Calculated properties

compound	space group	system	method	conduction band minimum below the vacuum level [eV]
hexagonal lithium peroxide	P6₃/mmc	(112̄0) facet, slab thickness = 6.3 Å	PBE	2.09